r²SCAN+rVV10 predicts that Cs2TiS3 (space group Cmcm) has an E_f of -1.66 eV atom⁻¹.

r²SCAN+rVV10 predicts that CdZn2Se3 (space group Cc, no. 9) has an E_f of -0.79 eV atom⁻¹.

r²SCAN+rVV10 gives CdBeS2 (space group Pna2_1, no. 33) an E_f of -0.99 eV atom⁻¹.

r²SCAN+rVV10 gives SrIr4Bi12 (space group Im-3, no. 204) an E_f of -0.17 eV atom⁻¹.

r²SCANh predicts that ScWN3 (space group R3c) has an E_f of -1.09 eV atom⁻¹.

DFT (r2SCAN) predicts that cubic perovskite LiSrH3 has an E_f of -0.61 eV atom⁻¹.

DFT (r2SCAN) gives LaN2 (space group C2/c) an E_f of -1.05 eV atom⁻¹.

DFT (r2SCAN) predicts that NpNi2 (space group Fd-3m) has an E_f of -0.31 eV atom⁻¹.